Computed values

PdPt (space group Imma) by MACE-MPA-0 (machine-learned potential) -> energy per atom referenced to the R-3m atomic arrangement 4.824 meV atom⁻¹
TlIn (space group Fd-3m) by PET-MAD-S 1.6 (machine-learned potential) -> energy per atom referenced to the R-3m atomic arrangement 1.107 meV atom⁻¹
CoFe (space group Imma) by EAM (force field) -> energy per atom referenced to the R-3m atomic arrangement 4.275 meV atom⁻¹
ordered Sc0.5In0.5N (space group Fd-3m) by PBE0+D3(BJ) (remark: doubtful: it includes the strain energy of another functional's geometry) -> energy per atom referenced to the R-3m atomic arrangement 3.045 meV atom⁻¹
Ag2ClBr (space group Fd-3m) by PBE+D3(BJ) (remark: doubtful: it includes the strain energy of another functional's geometry) -> energy per atom referenced to the R-3m atomic arrangement 0.040 meV atom⁻¹
ordered Hf0.5Zr0.5C (space group Imma) by revPBE (remark: doubtful: it includes the strain energy of another functional's geometry) -> energy per atom referenced to the R-3m atomic arrangement 0.125 meV atom⁻¹
PbCdTe2 (space group Imma) by MS2 (remark: doubtful: it includes the strain energy of another functional's geometry) -> energy per atom referenced to the R-3m atomic arrangement 10.36 meV atom⁻¹
ordered Sn0.5Ge0.5Te (space group Fd-3m) by PET-OMAD-S (machine-learned potential) -> energy per atom referenced to the R-3m atomic arrangement 0.110 meV atom⁻¹
PtCu (space group C2) by MEAM (force field) -> energy per atom referenced to the R-3m atomic arrangement -29.18 meV atom⁻¹
MgAl (space group P4/mmm) by PET-OMAD-S (machine-learned potential) -> energy per atom referenced to the R-3m atomic arrangement -29.27 meV atom⁻¹
ordered TlCl0.5Br0.5 (space group Fd-3m) by GGA-PBE (remark: doubtful: it includes the strain energy of another functional's geometry) -> energy per atom referenced to the R-3m atomic arrangement 0.204 meV atom⁻¹
LiNiO2 (space group P4/mmm) by GGA-PBEsol (remark: doubtful) -> energy per atom referenced to the R-3m atomic arrangement 146.6 meV atom⁻¹
ScTaC2 (space group Imma) by r²SCAN (remark: doubtful: it includes the strain energy of another functional's geometry) -> energy per atom referenced to the R-3m atomic arrangement 29.29 meV atom⁻¹
TiVC2 (space group Imma) by LDA (VWN) (remark: doubtful: it includes the strain energy of another functional's geometry) -> energy per atom referenced to the R-3m atomic arrangement 12.81 meV atom⁻¹
L10 NiFe (space group P4/mmm) by RPBE (remark: doubtful: it includes the strain energy of another functional's geometry) -> energy per atom referenced to the R-3m atomic arrangement -78.91 meV atom⁻¹
HfWC2 (space group P4/mmm) by GGA-PBE (remark: doubtful) -> energy per atom referenced to the R-3m atomic arrangement 91.83 meV atom⁻¹
Pb2SSe (space group P4/mmm) by LDA (remark: doubtful: it includes the strain energy of another functional's geometry) -> energy per atom referenced to the R-3m atomic arrangement 9.425 meV atom⁻¹
Nb2CN (space group Fd-3m) by vdW-DF-cx (remark: doubtful: it includes the strain energy of another functional's geometry) -> energy per atom referenced to the R-3m atomic arrangement 4.393 meV atom⁻¹
ordered Sc0.5Ga0.5N (space group Fd-3m) by WC (remark: doubtful: it includes the strain energy of another functional's geometry) -> energy per atom referenced to the R-3m atomic arrangement 6.263 meV atom⁻¹
AgIn (space group C2/m) by optB88-vdW (remark: doubtful: it includes the strain energy of another functional's geometry) -> energy per atom referenced to the R-3m atomic arrangement -4.057 meV atom⁻¹
CoCu (space group Fd-3m) by LDA (remark: doubtful: it includes the strain energy of another functional's geometry) -> energy per atom referenced to the R-3m atomic arrangement -4.003 meV atom⁻¹
In2CO (space group P4/mmm) by MACE-MPA-0 (machine-learned potential) -> energy per atom referenced to the R-3m atomic arrangement -42.41 meV atom⁻¹
CoPd (space group Fd-3m) by GGA-PBEsol (remark: doubtful: it includes the strain energy of another functional's geometry) -> energy per atom referenced to the R-3m atomic arrangement 4.227 meV atom⁻¹
HfNbC2 (space group P4/mmm) by MACE-MPA-0 (machine-learned potential) -> energy per atom referenced to the R-3m atomic arrangement 12.37 meV atom⁻¹
PtAu (space group Imma) by EAM (force field) -> energy per atom referenced to the R-3m atomic arrangement -18.11 meV atom⁻¹
LiInTe2 (space group Fd-3m) by r²SCAN (remark: doubtful: it includes the strain energy of another functional's geometry) -> energy per atom referenced to the R-3m atomic arrangement 1.224 meV atom⁻¹
Sn2SSe (space group Fd-3m) by revPBE -> energy per atom referenced to the R-3m atomic arrangement -0.009 meV atom⁻¹
WRu (space group P4/mmm) by LDA+SOC (remark: doubtful: it includes the strain energy of another functional's geometry) -> energy per atom referenced to the R-3m atomic arrangement -85.29 meV atom⁻¹
PdAu (space group Fd-3m) by LAK (remark: doubtful: it includes the strain energy of another functional's geometry) -> energy per atom referenced to the R-3m atomic arrangement -1.398 meV atom⁻¹
NaSnS2 (space group P4/mmm) by SevenNet-l3i5 (machine-learned potential) -> energy per atom referenced to the R-3m atomic arrangement 26.71 meV atom⁻¹
ordered Mg0.5Cd0.25Zn0.25O (space group C2/m) by GGA-PBEsol -> energy per atom referenced to the R-3m atomic arrangement 14.51 meV atom⁻¹
AuAg (space group Fd-3m) by r²SCAN (remark: doubtful: it includes the strain energy of another functional's geometry) -> energy per atom referenced to the R-3m atomic arrangement 0.102 meV atom⁻¹